Computed values

## Ta_2 cluster on TiN(111) with NH at 100% of the next-layer N sites, minimum-energy geometry found, adsorbate–surface reaction allowed
r²SCAN+rVV10 results
remark: this method missed its lab check; it reacts with the surface, and a lower structure may well be missing; an idealized termination
cluster binding energy per atom vs. separated adatoms on the surface (positive = bound): -0.63 eV
energy per atom relative to the bulk metal: 0.58 eV
per-atom atomization energy of the supported cluster, to free atoms and the bare surface: 7.72 eV

## a 3-atom Bi cluster on Ru(0001), with a quarter layer of O in hcp hollows (2×2), lowest form found, unreacted with the surface
r²SCAN+rVV10 results
remark: this method missed its lab check; the slab's magnetism may be an artefact
cluster binding energy per atom vs. separated adatoms on the surface (positive = bound): -0.04 eV
single-atom removal energy, referenced to an isolated adatom on the surface: 0.14 eV
per-atom atomization energy of the supported cluster, to free atoms and the bare surface: 3.69 eV

## Mo ad-cluster of 2 atoms on Si(110) with full H termination, one H to each top Si atom, minimum-energy geometry found, adsorbate–surface reaction allowed
HSE06+D3(BJ)//r²SCAN+rVV10 results
remark: the same calculation in r2SCAN+rVV10 missed its lab check; it reacts with the surface, and a lower structure may well be missing
cluster binding energy per atom vs. separated adatoms on the surface (positive = bound): 0.33 eV
per-atom atomization energy of the supported cluster, to free atoms and the bare surface: 3.30 eV

## a 2-atom Cu cluster on α-cristobalite SiO2(101) with 4.9 Si-H per nm², lowest form found, unreacted with the surface
PBEsol results
remark: the same calculation in r2SCAN+rVV10 missed its lab check
cluster binding energy per atom vs. separated adatoms on the surface (positive = bound): 1.56 eV
single-atom removal energy, referenced to an isolated adatom on the surface: 3.11 eV
energy per atom relative to the bulk metal: 2.30 eV
per-atom atomization energy of the supported cluster, to free atoms and the bare surface: 1.77 eV

## Mg_2 on clean distorted-cubic TaN(100), putative global minimum, unreacted with the surface
PBEsol results
remark: the same calculation in r2SCAN+rVV10 missed its lab check; a soft, vacancy-free slab, unlike the real crystal
cluster binding energy per atom vs. separated adatoms on the surface (positive = bound): 0.28 eV
single-atom removal energy, referenced to an isolated adatom on the surface: 0.55 eV
energy per atom relative to the bulk metal: 0.20 eV
per-atom atomization energy of the supported cluster, to free atoms and the bare surface: 1.51 eV

## 4-atom aluminum cluster on the (110) surface of tungsten, putative global minimum, unreacted with the surface
RPBE results
remark: the same calculation in r2SCAN+rVV10 missed its lab check
cluster binding energy per atom vs. separated adatoms on the surface (positive = bound): 0.31 eV
single-atom removal energy, referenced to an isolated adatom on the surface: 0.52 eV
energy per atom relative to the bulk metal: -0.72 eV
per-atom atomization energy of the supported cluster, to free atoms and the bare surface: 3.88 eV
energy to split into supported clusters of 2 and 2 atoms: 0.55 eV